Compound, Space group, Case, Method, Remark, Result
tetragonal Zr2MoAu, "P4/mmm, tetragonal", +1.5% shear strain between [100] and [001], DFT-HSE06, without LO-TO splitting, highest Γ-point phonon frequency 237 cm⁻¹
tetragonal TaNbCo2Si2, "P-4m2, tetragonal", +0.75% biaxial strain in the (001) plane, DD-r2SCANH+SOC, "doubtful: the step to a band edge, which was taken from another method's bands, may not hold here", calculated band gap 1.32 eV